Calculated properties

ωB97M-V/SMD//B3LYP-D4 with 12 explicit outer waters run on binding of neutral C3H6O3 to [TaO(OH)3(H2O)2] in water yielding [Ta(C3H4O3)(OH)3(H2O)] and 2 H2O, ligand, in any protonation state: L-lactate (remark: not checked against measurements, and ωB97M-V/SMD's mean absolute error on binding constants is 1.8 log units) finished: log_10 K (25 °C) = 7.8, ΔG° of reaction at 25 °C = -44.4 kJ/mol
r2SCAN-D4//PBE0-D3(BJ) run on the gas-phase reaction WOI3 → WOI2 + I (remark: not checked against measurements) finished: ΔH_298K of reaction = 250.1 kJ/mol